crystal; symmetry; case; method; result
potassium tellurate; I4/mmm; on the lattice of Rb2TeO4; DFT (r2SCAN); "mean distance to the nearest neighbour 2.182 Å; mean distance from the K site to its 9 nearest neighbours 2.899 Å"
Pd3Ag; Pm-3m; -2.25% biaxial strain in the (001) plane, other dimensions held; DFT (r2SCAN); "mean distance to the nearest neighbour 2.731 Å; shortest distance from Ag to its first shell of neighbours 2.731 Å; longest distance from Ag to its first shell of neighbours 2.763 Å"